{"formula": "Al(CH3)2Cl(ads) → Al(CH3)2(ads) + Cl(ads) on Al3Ta(110) (Al termination, C precoverage 8.6 nm⁻²)", "case": "supercell area of 1.4 nm²", "xc": "harmonic transition-state theory on optB88-vdW//rev-vdW-DF2", "remark": "the same calculation in rev-vdW-DF2 missed its lab check on clean surfaces' barriers; the surface itself rearranges; the layer rearranges into a higher form than its reference, and a lower one may exist; the layer rearranges into a lower form than its reference; the layer has a lower arrangement that the search missed; may include a further rebuilding of the surface; further bonds break past the saddle", "base-10 logarithm of the per-site reverse rate constant in s⁻¹ at 300 °C and unit coverages": 4.1}
{"formula": "the reaction Al(EtCp)* → Al* + (EtCp)* on Al-terminated NiAl(100)", "xc": "harmonic transition-state theory on r²SCAN+rVV10//rev-vdW-DF2", "remark": "the same calculation in rev-vdW-DF2 missed its lab check on barriers; the barrier may be far too high, as the path may not begin at the reactant's lowest pose", "base-10 logarithm of the per-site reverse rate constant in s⁻¹ at 300 °C and unit coverages": -1.5, "log10 γ at 300 °C, γ = reaction probability per gas-surface collision": 0.0}
{"formula": "reaction Cu(C2H5)* + H* → Cu* + C2H6* on Al/Cu-terminated η2-CuAl(001) (axes b < c < a)", "xc": "harmonic transition-state theory on optB88-vdW//rev-vdW-DF2", "remark": "the same calculation in rev-vdW-DF2 missed its lab check on barriers", "base-10 logarithm of the per-site reverse rate constant in s⁻¹ at 300 °C and unit coverages": 3.4}
{"formula": "reaction Ru(C2H5)Cp(CO)2* → Ru(C2H4)Cp(CO)2* + H* on Ru(0001)", "xc": "harmonic transition-state theory on r²SCAN+rVV10//rev-vdW-DF2", "remark": "the same calculation in rev-vdW-DF2 missed its lab check on barriers; a ligand is bound by another atom than usual; an adsorbate's ring lies on the surface, and has nearly left its metal", "base-10 logarithm of the per-site reverse rate constant in s⁻¹ at 300 °C and unit coverages": -8.1}
{"formula": "the reaction MoF6* + Si(CH3)3* → MoF5* + SiF(CH3)3* on Mo(110)", "xc": "harmonic transition-state theory on r²SCAN+rVV10//rev-vdW-DF2", "remark": "the same calculation in rev-vdW-DF2 missed its lab check on barriers; only an estimate, as no saddle converged; further bonds break past the saddle", "base-10 logarithm of the per-site reverse rate constant in s⁻¹ at 300 °C and unit coverages": -0.7}
{"formula": "the reaction SiCl* → Cl* + Si* on Si-terminated tetragonal WSi2(112) precovered with 14.5 Si per nm²", "case": "1.24 nm² cell", "xc": "harmonic transition-state theory on rev-vdW-DF2", "remark": "this method missed its lab check on clean surfaces' barriers; the surface itself rearranges; the search may have missed a lower arrangement of the layer", "base-10 logarithm of the per-site reverse rate constant in s⁻¹ at 300 °C and unit coverages": 3.1}
{"formula": "the reaction MoCl5* → MoCl4* + Cl* on Si-terminated tetragonal MoSi2(112) precovered with 19.4 Mo per nm²", "case": "1.24 nm² cell", "xc": "harmonic transition-state theory on rev-vdW-DF2", "remark": "this method missed its lab check on clean surfaces' barriers; an adsorbed state may be short-lived; it may split as it lands; the surface itself rearranges; the layer rearranges into a lower form than its reference; the saddle has no imaginary mode on a rigid slab; further bonds break past the saddle", "base-10 logarithm of the per-site reverse rate constant in s⁻¹ at 300 °C and unit coverages": -4.3}
{"formula": "elementary step Al(C2H5)I* → Al(C2H5)* + I* on D0₂₃-type ZrAl3(110) with Al termination", "xc": "harmonic transition-state theory on optB88-vdW//rev-vdW-DF2", "remark": "the same calculation in rev-vdW-DF2 missed its lab check on barriers; no saddle was found on the path", "base-10 logarithm of the per-site reverse rate constant in s⁻¹ at 300 °C and unit coverages": 12.1}
{"formula": "surface step RuHF4* + H* → RuF4* + H2* on the Al/Ru-terminated (110) face of RuAl", "xc": "harmonic transition-state theory on r²SCAN+rVV10//rev-vdW-DF2", "remark": "the same calculation in rev-vdW-DF2 missed its lab check on barriers; the energy of spin polarization is rev-vdW-DF2's; only an estimate, as no saddle converged; the slab's lower magnetic state isn't used", "base-10 logarithm of the per-site reverse rate constant in s⁻¹ at 300 °C and unit coverages": 1.1}
{"formula": "the reaction SiH2I2* → SiHI2* + H* on Co/Si-terminated CoSi(100) precovered with 3.4 CH2CHCH2 per nm²", "case": "1.17 nm² cell", "xc": "harmonic transition-state theory on r²SCAN+rVV10//rev-vdW-DF2", "remark": "the same calculation in rev-vdW-DF2 missed its lab check on clean surfaces' barriers; the layer rearranges into a higher form than its reference, and a lower one may exist; the slab's lower magnetic state isn't used", "base-10 logarithm of the per-site reverse rate constant in s⁻¹ at 300 °C and unit coverages": 11.8, "log10(reaction probability per collision from the gas) at 300 °C, site blocking by the layer ignored": 0.0}
{"formula": "the reaction SiF2I2* → SiFI2* + F* on Ni/Si-terminated NiSi(010) (axes b < a < c)", "xc": "harmonic transition-state theory on RPBE//rev-vdW-DF2", "remark": "the path may rise further; only an estimate, as no saddle converged", "base-10 logarithm of the per-site reverse rate constant in s⁻¹ at 300 °C and unit coverages": 0.5, "log10 γ at 300 °C, γ = reaction probability per gas-surface collision": -11.4}
{"formula": "hydrogen abstraction from HCOOH* by acac*, yielding HCOO* and Hacac*, on Rh(100)", "case": "Hacac: acetylacetone (enol), acac: acetylacetonate", "xc": "harmonic transition-state theory on rev-vdW-DF2", "remark": "this method missed its lab check on barriers", "base-10 logarithm of the per-site reverse rate constant in s⁻¹ at 300 °C and unit coverages": 8.3}
{"formula": "the reaction Ir(cyclo[C(CH2)CHCHCHCH])(cod)* → Ir(cod)* + cyclo[C(CH2)CHCHCHCH]* on Ir(100)", "case": "cod: 1,5-cyclooctadiene", "xc": "harmonic transition-state theory on r²SCAN+rVV10//rev-vdW-DF2", "remark": "the same calculation in rev-vdW-DF2 missed its lab check on barriers", "base-10 logarithm of the per-site reverse rate constant in s⁻¹ at 300 °C and unit coverages": -0.3}
{"formula": "the reaction Si2H6* → 2 SiH3* on Si-terminated CoSi2(111) precovered with 0.7 iPr-dad per nm²", "case": "1.49 nm² cell, iPr-dad: 1,4-diisopropyl-1,4-diazabutadiene", "xc": "harmonic transition-state theory on RPBE//rev-vdW-DF2", "base-10 logarithm of the per-site reverse rate constant in s⁻¹ at 300 °C and unit coverages": -7.1, "log10(reaction probability per collision from the gas) at 300 °C, site blocking by the layer ignored": -14.4}
{"formula": "the reaction NH3* + F* → NH2* + HF* on Al-terminated Ni2Al3(10-11)", "xc": "harmonic transition-state theory on r²SCAN+rVV10//rev-vdW-DF2", "remark": "the same calculation in rev-vdW-DF2 missed its lab check on barriers", "base-10 logarithm of the per-site reverse rate constant in s⁻¹ at 300 °C and unit coverages": 9.6}
{"formula": "reaction ScCp2* + AlH3Cl* → ScHCp2* + AlH2Cl* on Al/Sc-terminated Al3Sc(111)", "xc": "harmonic transition-state theory on optB88-vdW//rev-vdW-DF2", "remark": "the same calculation in rev-vdW-DF2 missed its lab check on barriers; an adsorbate's ring lies on the surface, and has nearly left its metal; only an estimate, as no saddle converged", "base-10 logarithm of the per-site reverse rate constant in s⁻¹ at 300 °C and unit coverages": 8.4}
{"formula": "the reaction SiBr3N(CH3)2* → SiBr2N(CH3)2* + Br* on Si/Ti-terminated C54-TiSi2(131) (axes a < b < c)", "xc": "harmonic transition-state theory on rev-vdW-DF2", "remark": "this method missed its lab check on barriers; a bond is so stretched that an adsorbate may be little more than its pieces; no saddle was found on the path", "base-10 logarithm of the per-site reverse rate constant in s⁻¹ at 300 °C and unit coverages": -10.1}
{"formula": "W(CH3)6* → W(CH2)(CH3)5* + H* on W(110)", "xc": "harmonic transition-state theory on optB88-vdW//rev-vdW-DF2", "remark": "the same calculation in rev-vdW-DF2 missed its lab check on barriers", "base-10 logarithm of the per-site reverse rate constant in s⁻¹ at 300 °C and unit coverages": -13.3}
{"formula": "the reaction Hf(MeCp)2(NH2)* → Hf(MeCp)2(NH)* + H* on Hf/N-terminated HfN(100)", "xc": "harmonic transition-state theory on rev-vdW-DF2", "remark": "this method missed its lab check on barriers; an adsorbate's ring lies on the surface, and has nearly left its metal", "base-10 logarithm of the per-site reverse rate constant in s⁻¹ at 300 °C and unit coverages": -4.8}
{"formula": "reaction RuCl* → Ru* + Cl* on Ru/Si-terminated CsCl-type RuSi(110) precovered with 14.4 Si per nm²", "case": "supercell area of 0.97 nm²", "xc": "harmonic transition-state theory on rev-vdW-DF2", "remark": "this method missed its lab check on clean surfaces' barriers; the surface itself rearranges", "base-10 logarithm of the per-site reverse rate constant in s⁻¹ at 300 °C and unit coverages": 9.5}
{"formula": "the reaction AlHCl2* → AlCl2* + H* on Co(0001)", "xc": "harmonic transition-state theory on RPBE//rev-vdW-DF2", "remark": "no saddle, as the path falls straight to the products", "base-10 logarithm of the per-site reverse rate constant in s⁻¹ at 300 °C and unit coverages": 4.8, "log10 γ at 300 °C, γ = reaction probability per gas-surface collision": 0.0}
{"formula": "hydrogen abstraction from H2O2* by acac*, yielding OOH* and Hacac*, on Cu(111)", "case": "Hacac: acetylacetone (enol), acac: acetylacetonate", "xc": "harmonic transition-state theory on optB88-vdW//rev-vdW-DF2", "remark": "the same calculation in rev-vdW-DF2 missed its lab check on barriers", "base-10 logarithm of the per-site reverse rate constant in s⁻¹ at 300 °C and unit coverages": 11.9}
{"formula": "reaction Si2H6* → 2 SiH3* on Ni-terminated δ-Ni2Si(100) (axes b < a < c) precovered with 2.9 CH2CHCH2 per nm²", "case": "supercell area of 1.05 nm²", "xc": "harmonic transition-state theory on optB88-vdW//rev-vdW-DF2", "remark": "the same calculation in rev-vdW-DF2 missed its lab check on clean surfaces' barriers; the layer rearranges into a higher form than its reference, and a lower one may exist; only an estimate, as no saddle converged", "base-10 logarithm of the per-site reverse rate constant in s⁻¹ at 300 °C and unit coverages": 1.8, "log10(reaction probability per collision from the gas) at 300 °C, site blocking by the layer ignored": 0.0}
{"formula": "CH3C(C)O* → CH3CC* + O* (MnP-type RhSi(011), b < a < c, Si-terminated, precovered with 15.2 Si nm⁻²)", "case": "supercell area of 1.58 nm²", "xc": "harmonic transition-state theory on rev-vdW-DF2", "remark": "this method missed its lab check on clean surfaces' barriers; the barrier may be too high, as the path starts above the reactants' lowest state; the surface itself rearranges", "base-10 logarithm of the per-site reverse rate constant in s⁻¹ at 300 °C and unit coverages": -3.5}
{"formula": "elementary step Al(acac)(CH3)2* → Al(acac)(CH3)* + CH3* on the platinum (111) surface", "case": "acac: acetylacetonate", "xc": "harmonic transition-state theory on rev-vdW-DF2", "remark": "this method missed its lab check on barriers", "base-10 logarithm of the per-site reverse rate constant in s⁻¹ at 300 °C and unit coverages": 0.1, "log10 γ at 300 °C, γ = reaction probability per gas-surface collision": 0.0}
{"formula": "SiH2I2(ads) → SiH2I(ads) + I(ads) on TaSi2(10-12) (Si termination, Br precoverage 7.9 nm⁻²)", "case": "supercell area of 1.53 nm²", "xc": "harmonic transition-state theory on RPBE//rev-vdW-DF2", "remark": "the surface itself rearranges; the layer rearranges into a higher form than its reference, and a lower one may exist; an adsorbed state may be short-lived; the layer has a lower arrangement that the search missed; may include a further rebuilding of the surface; only an estimate, as no saddle converged", "base-10 logarithm of the per-site reverse rate constant in s⁻¹ at 300 °C and unit coverages": -3.5}
{"formula": "surface reaction MoBr3(a) → MoBr2(a) + Br(a) on the Si termination of Mo3Si(110) in the presence of 17.7 preadsorbed Si atoms per nm²", "case": "supercell area of 1.35 nm²", "xc": "harmonic transition-state theory on RPBE//rev-vdW-DF2", "remark": "the surface itself rearranges; the search may have missed a lower arrangement of the layer", "base-10 logarithm of the per-site reverse rate constant in s⁻¹ at 300 °C and unit coverages": 9.9}
{"formula": "the reaction HfCpCl3* + SiCl3* → HfCpCl2* + SiCl4* on Si-terminated HfSi(210) (axes b < c < a)", "xc": "harmonic transition-state theory on rev-vdW-DF2", "remark": "this method missed its lab check on barriers; a lower minimum than the products' lies just after the saddle", "base-10 logarithm of the per-site reverse rate constant in s⁻¹ at 300 °C and unit coverages": 13.1}
{"formula": "cleavage of CH3 from Si(CH3)3(OC(CH3)(CHC(CH3)(O))) to form Si(CH3)2(OC(CH3)(CHC(CH3)(O))) on Ni(111) (reactant and both products adsorbed)", "xc": "harmonic transition-state theory on RPBE//rev-vdW-DF2", "base-10 logarithm of the per-site reverse rate constant in s⁻¹ at 300 °C and unit coverages": -0.4, "log10 γ at 300 °C, γ = reaction probability per gas-surface collision": -27.7}
{"formula": "H abstraction from adsorbed AlH2Cp, giving adsorbed AlHCp and adsorbed H, on Al/Ir-terminated IrAl(110)", "xc": "harmonic transition-state theory on optB88-vdW//rev-vdW-DF2", "remark": "the same calculation in rev-vdW-DF2 missed its lab check on barriers; an adsorbate's ring lies on the surface, and has nearly left its metal; the saddle has no imaginary mode on a rigid slab", "base-10 logarithm of the per-site reverse rate constant in s⁻¹ at 300 °C and unit coverages": 10.4}
{"formula": "Ti5Si3(0001), Si/Ti-terminated: CO* → C* + O*", "xc": "harmonic transition-state theory on rev-vdW-DF2", "remark": "this method missed its lab check on barriers; the program warned about an electronic state; an adsorbed atom has sunk below the surface", "base-10 logarithm of the per-site reverse rate constant in s⁻¹ at 300 °C and unit coverages": -39.0}
{"formula": "CH2C* → CHC* + H* on θ-CuAl2(101) (Al/Cu-terminated)", "xc": "harmonic transition-state theory on RPBE//rev-vdW-DF2", "base-10 logarithm of the per-site reverse rate constant in s⁻¹ at 300 °C and unit coverages": 6.6}